Computed values

r2SCAN+rVV10 predicts that Na2PtS2 [Immm] has a static dielectric constant of 11.9.
GGA-PBEsol gives Cs2YAcS4 [P2/m] a static dielectric constant of 13.6.
r2SCAN+rVV10 gives AgGaSnSe4 [I-4] a static dielectric constant of 10.5.
r²SCAN gives Sr2HgO2Cl2 [C2/m] a static dielectric constant of 16.5.
r²SCAN gives Ba2CaPbF8 [P4/mmm] a static dielectric constant of 14.5.
r²SCAN predicts that SrAlSiH [P3m1] has a static dielectric constant of 17.3.
r²SCAN gives LiCuZnS2 [P3m1] a static dielectric constant of 19.8.
r²SCAN predicts that CsKWO4 [Cmcm] has a static dielectric constant of 6.4.